* trigonal Al3Ga3P4N2 [P3m1], -2.4% biaxial strain in the (11-20) plane: r2SCAN+D4 mean atomic volume 16.2 A^3/atom
* monoclinic palladium selenide Pd3Se4 [C2/m], -1% uniaxial strain along [100]: WC calculated E_gap 0.00 eV